Calculated properties

| Crystal | System | Functional | Remark | Result |
|---|---|---|---|---|
| wurtzite aluminum nitride | substitutional Y on the Al site, neutral, averaged over directions | HSE06 (partly with r2SCAN force constants) + T-matrix and Boltzmann transport | the same calculation in r2SCAN missed its lab check | number density of defects degrading the 300 K lattice thermal conductivity by 10% 2.4e+18 cm^-3; number density of defects degrading the 300 K lattice thermal conductivity by 50% 5.2e+19 cm^-3 |
| layer of atomic N on the Mo(110) surface | 5.3 N atoms/nm² | rev-vdW-DF2 | this method missed its lab check on pure metals | mean adsorption energy per N atom (N taken from gaseous NH3 minus 3/2 H2, negative if exothermic) -1.04 eV |
| amorphous Ni2Al3 | melt-quenched | PBEsol | a learned potential made the glass | density 4.99 g/cm³; volume change from the P-3m1 crystal with as many atoms (uncertain by 0.5 points or more) -1.8 % |
| cubic indium sesquioxide | diffusion of the F(O)-Vac(O) complex, path: the lowest for long-range travel, charge +3 | PBEsol | the pair may not be bound; not checked against measurements | migration barrier Em 1.04 eV |